Simulation summary

formula & space group & method & result \\
\hline
FeON & I4/mmm & r2SCAN & compression modulus 157 GPa \\
intermetallic CaCo2Zn & #160 & r2SCAN & imaginary part of the dielectric constant due to interband transitions at 3 eV 12; imaginary part of the dielectric constant due to interband transitions at 5 eV 3.2 \\